First-principles data

## SnAs2Te4 in I-4m2, on the lattice of SnSb2Te4
LDA results
calculated E$_{g}$: 0.00 eV

## ordered Sn$_{0.75}$Ge$_{0.25}$O$_{2}$ in P2
PBE results
calculated E$_{g}$: 0.61 eV

## zinc-blende AlAs in F-43m
PBE results
calculated E$_{g}$: 1.70 eV
measured: band gap = 2.15 eV (zincblende, 298 K)

## ordered In$_{0.5}$Ga$_{0.5}$Se$_{0.5}$Te$_{0.5}$ in R3m
r²SCAN results
remark: doubtful: the gap is so narrow that the bands may be crossed or inverted
calculated E$_{g}$: 0.11 eV

## tetragonal zirconia, under biaxial strain of +2.4% in the (001) plane
HSE06@PBE results
calculated E$_{g}$: 5.58 eV
measured: unstrained ZrO2 (tetragonal, P42/nmc): band gap = 5.8 eV

## arsenic pentafluoride (AsF$_{5}$) in I4/m, biaxially strained by +1.6% in the (001) plane, cell otherwise fixed
PBE0@PBE results
calculated E$_{g}$: 6.87 eV

## gallium titanium tantalum oxide (GaTiTaO$_{6}$) in P4$_{2}$nm, at a pressure of 5 GPa
r2SCAN0 results
calculated E$_{g}$: 4.57 eV

## tungsten molybdenum nitride (W$_{5}$MoN$_{6}$) in P-6m2
MS2 results
calculated E$_{g}$: 0.00 eV

## W-Mo-Ag-Al compound WMoAgAl$_{5}$ in P4/mmm, under biaxial strain of +3.6% in the (100) plane
LAK results
calculated E$_{g}$: 0.00 eV

## strontium ruthenium lead oxide (Sr$_{2}$RuPbO$_{6}$) in P4/mmm
LDA results
calculated E$_{g}$: 0.00 eV

## ordered Ge$_{0.25}$Si$_{0.75}$ in R3m, at a pressure of 3 GPa
LDA results
calculated E$_{g}$: 0.42 eV

## zirconium germanate (ZrGeO$_{4}$) in Cmmm
PBE results
calculated E$_{g}$: 1.51 eV